Calculated properties

When Zn3Gd4Si5 in P-6m2, #187 is calculated with PBE+U, the largest atomic spin magnetic moment is 6.950 μB.
We ran PET-OMAD-S (machine-learned potential) on Al2InP3 in P3m1, #156 and found that its cell volume per atom is 22 Å^3/atom.
We ran SevenNet-0 (machine-learned potential) on B1 SrTe (uniaxial [001] strain of +2.4%) and found that its strain energy E_s is 3.293 meV per atom and its uniaxial stress σ (positive in tension) is 1.108 GPa.
We ran DFT (PBEsol) on BaSrRuO4 in I4mm (-1% biaxial strain in the (001) plane) and found that its relative change in the (001) interplanar spacing is 0.669 %.
When Al4Se3S in P3m1, #156 ((0001)-plane biaxial strain: -1.5%) is calculated with MACE-MPA-0+D3(BJ) (machine-learned potential), the cell volume per atom is 23 Å^3/atom.
We ran EAM (force field) on TaWMo in Fmm2 (+3% biaxial strain in the (001) plane, other dimensions held) and found that its strain energy E_s is 49.27 meV per atom and its average in-plane stress (σ_xx + σ_yy)/2 (tensile > 0) is 14.84 GPa.
We ran PET-OMat-S (machine-learned potential) on NbSi4C5 in I-4m2, #119 and found that its ΔE_f is -0.1 eV/atom.
When Hf3Si3N8 in C2, #5 (at p = 5 GPa) is calculated with DFT (r2SCAN), the theoretical band gap is 2.2 eV.